Simulation summary

When gallium orthovanadate (I41/a, #88) is calculated with r²SCAN+D3(BJ) (remark: doubtful: it relaxed to a cell whose proportions differ from the given one's by over 8%), the computed band gap is 2.40 eV.
We ran PBEsol on Cu3LiO2 (P2, #3) and found that its computed band gap is 1.14 eV.
When ordered Sr0.5Ca0.5S3 (P-4, #81) is calculated with HSE06, the computed band gap is 2.58 eV.
We ran r²SCAN on AlRu3Ta2 (P4/mmm, #123) and found that its computed band gap is 0.00 eV.
Experiment gives CdO (Fm-3m) an optical gap of 2.5 eV. When rock salt cadmium monoxide is calculated with HSE06, the computed band gap is 0.90 eV.
When ordered AlP0.2As0.8 (I-4, #82) is calculated with PBE0, the computed band gap is 2.79 eV.
When Mo5Al (Cmmm) is calculated with rev-vdW-DF2, the computed band gap is 0.00 eV.
As measured, Cu2ZnSiS4 (Pmn21) has a band gap of 3.1 eV (wurtz-stannite, indirect, E parallel to c, extrapolated to 0 K). We ran HSE06 on orthorhombic CZSiS and found that its computed band gap is 2.68 eV.
When ordered Ti3Te0.5Se1.5 (Amm2, #38) is calculated with LDA, the computed band gap is 0.00 eV.
As measured, unstrained BiY2O2 (I4/mmm) has a band gap of 0 eV (a metal, no gap). We ran HISS on BiY2O2 (I4/mmm, #139) (ε = +4.5% along [100], all other strain components zero) and found that its computed band gap is 0.00 eV.
We ran HSE06 on Sn7InAu2 (P1, #1) and found that its computed band gap is 0.00 eV.
When ordered Cd0.25Hg0.75Se0.25Te0.75 (Amm2, #38) is calculated with HSE03, the computed band gap is 0.00 eV.
We ran PBEsol on Al3NiRu2 (P4/mmm, #123) (constrained to the Ru2RhAl3 lattice) and found that its computed band gap is 0.00 eV.
When CdSrOTe (P63mc, #186) is calculated with r²SCAN+D3(BJ)-ATM, the computed band gap is 1.73 eV.
We ran r²SCAN on ordered CaS0.5Se0.5 (R-3m, #166) (uniaxially strained by +0.75% along [0001]) and found that its computed band gap is 2.55 eV.
We ran HSE06 on inverse perovskite SnSr3O and found that its computed band gap is 0.19 eV.
In experiments on unstrained WS2 (P63/mmc), the band gap is 1.4 eV (bulk, indirect). When 2H-WS2 (P63/mmc) (+3.38% shear strain between [11-20] and [0001]) is calculated with DD-PBE0, the computed band gap is 1.55 eV.
We ran sX-LDA on CdSrSSe (R3m, #160) and found that its computed band gap is 2.26 eV.
When Si2CGe (P-4m2) (-0.5% uniaxial strain along [100]) is calculated with HSE06, the computed band gap is 0.33 eV.
We ran PBEsol on Co4Ti3Al (Im-3m) (on the lattice of Co4Ti3Fe) and found that its computed band gap is 0.00 eV.
As measured, unstrained AgAlS2 (chalcopyrite, I-42d) has a band gap of 3.13 eV. When silver thioaluminate (P3m1, #156) ((11-20) biaxial strain, ε = +1.5%) is calculated with PBEsol, the computed band gap is 1.62 eV.
We ran HISS on SrMgGa4 (P-6m2) and found that its computed band gap is 0.00 eV.
We ran HSE06 on ordered GaAs0.8Sb0.2 (Imm2, #44) and found that its computed band gap is 0.91 eV.
We ran HISS on ordered Mo0.25W0.75O3 (Pm, #6) and found that its computed band gap is 3.25 eV.